{"formula": "BaAl2ZrO6", "sg": "P-1", "xc": "r2SCAN meta-GGA", "density [g/cm^3]": 4.45, "decomposition energy (negative if stable) [meV atom⁻¹]": 32, "cohesive energy (E_coh) [eV per atom]": 6.62}
{"formula": "monoclinic HfSbTe4", "sg": "P2/m, #10", "xc": "r²SCAN+rVV10", "volume [A^3/atom]": 32.2}
{"formula": "orthorhombic TiSmO2N", "sg": "Pmn21, #31", "xc": "GW (G₀W₀@r²SCAN)", "remark": "4f levels left out", "theoretical VBM–CBM gap [eV]": 2.88}
{"formula": "trigonal Zr2InCBi", "sg": "P-3m1, #164", "xc": "r²SCAN+rVV10", "volume [A^3/atom]": 21.4}
{"formula": "tetragonal LaNiGe3 (lanthanum nickel germanide)", "sg": "I4mm, #107", "case": "(100) surface", "xc": "BEEF-vdW, on RPBE's structures", "H adsorption energy (BEEF-vdW) [eV]": 0.15, "BEEF-vdW adsorption energy of CH3 [eV]": 0.73, "ΔE_H* − ΔE_CH3* (BEEF-vdW) [eV]": -0.58}
{"formula": "CsCu2VSe4", "sg": "Pma2", "xc": "r2SCAN meta-GGA", "formation energy [eV per atom]": -0.84}
{"formula": "tetragonal YbNi2As2 (ytterbium nickel arsenide)", "sg": "P4/nmm, #129", "case": "(112) surface", "xc": "RPBE", "RPBE adsorption energy of O [eV]": 0.09, "energy of adsorption of CO (GGA-RPBE) [eV]": -1.28, "relative adsorption energy Ead(O) − Ead(CO) at the RPBE level [eV]": 1.37}
{"formula": "monoclinic V2F9 (vanadium fluoride)", "sg": "Cc, #9", "xc": "r²SCAN+U+rVV10", "remark": "the magnetic order is undecided", "max. atomic moment [μB]": 0.44, "saturation magnetic polarisation Js [T]": 0.09}
{"formula": "SrSiO3", "sg": "Pm-3m", "xc": "G0W0 with the Bethe-Salpeter equation (from r²SCAN)", "remark": "estimated for the indirect exciton, with the direct one at 6.32 eV", "theoretical optical energy gap from BSE on top of G0W0 [eV]": 5.58}
{"formula": "CaMg9Si10As20", "sg": "C2", "xc": "r2SCAN meta-GGA", "density [g/cm^3]": 3.57, "decomposition energy (negative if stable) [meV atom⁻¹]": 26, "cohesive energy (E_coh) [eV per atom]": 3.47}
{"formula": "Ni4GaP", "sg": "Pmc21", "case": "(010) surface, no spin", "xc": "r2SCAN meta-GGA", "surface energy σ [J m⁻²]": 1.63}
{"formula": "hexagonal CsHf2N3 (cesium hafnium nitride)", "sg": "P63/mmc, #194", "xc": "HSE06 hybrid DFT", "theoretical smallest valence-to-conduction band separation at the same k-point [eV]": 2.94}
{"formula": "cubic BaPtAs (barium platinum arsenide)", "sg": "P213, #198", "xc": "r2SCAN meta-GGA", "G-modulus [GPa]": 24, "Young's modulus of elasticity [GPa]": 66}
{"formula": "B31 NiSi", "xc": "DFT (PBEsol)", "density [g/cm^3]": 6.11, "decomposition energy (negative if stable) [meV atom⁻¹]": -41, "electronic DOS g(EF) [per eV per atom]": 0.25, "expt.": "density = 5.92 g/cm³ (orthorhombic, theoretical density)"}
{"formula": "orthorhombic Mo-Ir compound MoIr2", "sg": "Pnma, #62", "xc": "r2SCAN meta-GGA", "volume [A^3/atom]": 14.5}
{"formula": "BeSi30N40", "sg": "Pm", "case": "(001) surface", "xc": "r2SCAN meta-GGA", "remark": "may be polar", "surface energy σ [J m⁻²]": 2.46}